DFT results

With r²SCAN on HSE06 geometries, we obtain for zinc replacing silicon (Zn_Si) in 4H-SiC (4H polytype, charge 0, spin 1, on the hexagonal site of Si, about Cs symmetry, nucleus: C with 4 Si at 1.89 to 1.90 Å, 2.95 Å from the atom with the most spin) (remark: in a test radical the isotropic part was over 25% off the all-electron value) an isotropic ¹³C hyperfine coupling a of 7.28 MHz and an axial ¹³C hyperfine coupling b (A∥ = a + 2b) of 2.87 MHz.
Calculations on a substitutional aluminum atom (Al_C) in C (Fd-3m, cubic) (charge +1, spin 1, about C3v symmetry, nucleus: C with 4 C at 1.54 to 1.56 Å, 2.53 Å from the atom with the most spin, mean of 3 alike) with HSE06 (remark: probably depends on the cell's size) yield an isotropic ¹³C hyperfine coupling a of 0.89 MHz, an axial ¹³C hyperfine coupling b (A∥ = a + 2b) of 0.65 MHz, a net spin on the atom (in its Voronoi cell) of 0.009 electrons and a net p spin on the atom (in its PAW sphere) of 0.007 electrons.